Calculated properties

Al₄Te₂SeS, As substitutional on S (AsS) in a sheet, 1 out of 4; DFT-HSE06; calculated widest gap near the Fermi level 1.322 eV; calculated gap between filled and empty levels 0.708 eV; net spin moment of the cell 1 μB; largest spin moment on one atom 0.282 μB